Mn3ReGa4Si4 (I4mm) by HSE (remark: doubtful: it includes the strain energy of another functional's geometry) → energy relative to the composition-weighted average of ReGaSi and MnGaSi in their P4/nmm forms 12.27 meV/atom